Compound  Method  Minimum bond length from adsorbed-species tantalum to surface aluminum [Å]  Nearest-neighbor distance from adsorbate Ta to surface Ta [Å]  Minimum bond length from adsorbed-species carbon to surface aluminum [Å]  Minimum bond length from adsorbed-species oxygen to surface aluminum [Å]  Minimum bond length from adsorbed-species carbon to surface tantalum [Å]  Length of the longest Ta-C bond within the adsorbed species [Å]
Ta(cyclo[CCHCHCHCH])(CO)4 adsorbed on Al-terminated Al3Ta(110)  rev-vdW-DF2  2.71  3.29  2.06  1.81  2.12  2.40